Calculated properties

CrMo₂V (Fm3̄m, no. 225) by DFT-r2SCAN → unscreened free-carrier plasma energy ħω_p 7.02 eV, lowest plasmon energy ħω_pl 11.14 eV, αs (opaque sample) 33 %, VLT (10 nm film) 12 %, mean imaginary dielectric constant ε₂ due to interband transitions at wavelengths of 800 to 2500 nm 44
YScHf2N4 (Imma) by DFT-r2SCAN → unscreened free-carrier plasma energy ħω_p 6.05 eV, minimum unscreened plasma energy over polarizations 5.90 eV, lowest plasmon energy ħω_pl 2.50 eV, spectral width of the transmission window above the plasmon 0.52 eV, quasi-static Q_LSPR (−ε1/ε2) at 633 nm 6.0, αs (opaque sample) 26 %
Cu8Ga2Al (C2/m) by DFT-r2SCAN → unscreened free-carrier plasma energy ħω_p 7.83 eV, minimum unscreened plasma energy over polarizations 7.28 eV, lowest plasmon energy ħω_pl 16.59 eV, quasi-static Q_LSPR (−ε1/ε2) at 633 nm 1.1, αs (opaque sample) 23 %, VLT (10 nm film) 34 %
PtRhNb₂ (I4/mmm, no. 139) by DFT-r2SCAN → unscreened free-carrier plasma energy ħω_p 7.12 eV, minimum unscreened plasma energy over polarizations 7.06 eV, lowest plasmon energy ħω_pl 13.03 eV, quasi-static Q_LSPR (−ε1/ε2) at 633 nm 0.12, αs (opaque sample) 35 %, VLT (10 nm film) 13 %